First-principles data

SrAgSn3 (No. 63) by r2SCAN => resistivity times mean free path along worst axis 73.3 ×10⁻¹⁶ Ω m²
Sr2Pt (No. 12) by r2SCAN+rVV10 => resistivity times mean free path along worst axis 42.4 ×10⁻¹⁶ Ω m²
BaAgIn2Ge (No. 107) by r2SCAN => resistivity times mean free path along worst axis 118 ×10⁻¹⁶ Ω m²
Sc2Nb3Si4 (No. 62) by r2SCAN => resistivity times mean free path along worst axis 57.5 ×10⁻¹⁶ Ω m²
PuPdPH (No. 187) by r2SCAN => resistivity times mean free path along worst axis 66.6 ×10⁻¹⁶ Ω m², spin polarisation of current 64 %
LiY4Se5 (I4/m) by r2SCAN => resistivity times mean free path along worst axis 27.3 ×10⁻¹⁶ Ω m²
Sc2Rh3Sn (No. 164) by r2SCAN => resistivity times mean free path along worst axis 16.6 ×10⁻¹⁶ Ω m²
Sr5AuAs2O (Cmc21) by r2SCAN+rVV10 => resistivity times mean free path along worst axis 240 ×10⁻¹⁶ Ω m², spin polarisation of current 7 %
Sc3PdSn3 (No. 12) by r2SCAN => resistivity times mean free path along worst axis 35.3 ×10⁻¹⁶ Ω m²
InTe (No. 194) by r2SCAN+rVV10 => resistivity times mean free path along worst axis 26.3 ×10⁻¹⁶ Ω m²
TiTaMoGa (P4mm) by r2SCAN => resistivity times mean free path along worst axis 24.1 ×10⁻¹⁶ Ω m²
Tl5AsTe (P21/m) by r2SCAN+rVV10 => resistivity times mean free path along worst axis 196 ×10⁻¹⁶ Ω m²
ZrTaB2 (Amm2) by r2SCAN => resistivity times mean free path along worst axis 22.9 ×10⁻¹⁶ Ω m²
MoMnNi6 (P4/mmm) by r2SCAN => resistivity times mean free path along worst axis 107 ×10⁻¹⁶ Ω m²
TaVP (Pnma) by r2SCAN => resistivity times mean free path along worst axis 13.9 ×10⁻¹⁶ Ω m²
Er5Sb3 (No. 193) by r2SCAN+rVV10 => resistivity times mean free path along worst axis 31.9 ×10⁻¹⁶ Ω m², spin polarisation of current 11 %
Ti6NiGe2 (No. 189) by r2SCAN => resistivity times mean free path along worst axis 50.0 ×10⁻¹⁶ Ω m²
LiSc2Mg5 (No. 139) by r2SCAN => resistivity times mean free path along worst axis 14.0 ×10⁻¹⁶ Ω m²
Zr2Cu2Sn (No. 127) by r2SCAN => resistivity times mean free path along worst axis 39.7 ×10⁻¹⁶ Ω m²
Ti4Nb2Mo (P-1) by r2SCAN => resistivity times mean free path along worst axis 14.2 ×10⁻¹⁶ Ω m²
Ca6Mg5Ga (No. 71) by r2SCAN => resistivity times mean free path along worst axis 17.1 ×10⁻¹⁶ Ω m²
CaYPd4Al2 (No. 187) by r2SCAN => resistivity times mean free path along worst axis 18.3 ×10⁻¹⁶ Ω m²
Sr3Ag7Zn2 (No. 166) by r2SCAN => resistivity times mean free path along worst axis 22.3 ×10⁻¹⁶ Ω m²
Y3Ni2Sn3 (No. 63) by r2SCAN => resistivity times mean free path along worst axis 47.2 ×10⁻¹⁶ Ω m²